When copper chromium diselenide in R3m, rhombohedral (external pressure of 5 GPa) is calculated with MACE-MPA-0 (machine-learned potential) (remark: without LO-TO splitting), the top zone-centre optical mode is 271 1/cm. When CsLiHgS2 in I-4m2, tetragonal is calculated with DFT-PBEsol, the elastic-constant Debye temperature T_D is 197.8 K.